Calculated properties

Compound & Symmetry & Method & Result \\
\hline
Sc$_8$CSe$_3$S$_3$ & R$\bar{3}$m & r2SCAN meta-GGA & nearest neighbours (Sc–C) 2.31 Å; nearest neighbours (Sc–S) 2.53 Å; nearest neighbours (Sc–Se) 2.72 Å \\
Mg$_2$Pd$_3$Al$_2$ & R$\bar{3}$m & r2SCAN meta-GGA & electrons per atom (filled shells, Pd 4d) 9.5; band centre from the Fermi level (filled shells, Pd 4d) -3.61 eV; electrons per atom (filled shells, Al 3p) 2.3; band centre from the Fermi level (filled shells, Al 3p) -3.10 eV \\
Sc$_3$Zr & P$\bar{6}$m2 & r2SCAN meta-GGA & colour CIELAB (L*) 80; colour CIELAB (a*) 1; colour CIELAB (b*) -2; colour CIELAB (C*) 2 \\
La$_6$PuO$_{12}$ & R$\bar{3}$ & r2SCAN+U & volume 16.6 Å³ per atom \\